First-principles data

compound  symmetry  method  formation energy [eV/atom]
Ti5W  P4/mmm  DFT-PBEsol  0.1